First-principles data

PBE gives ordered Ba0.5Sr0.5O (R-3m) (under biaxial strain of -4.5% in the (0001) plane, other dimensions fixed) (remark: doubtful) a static ε_r of 24.1.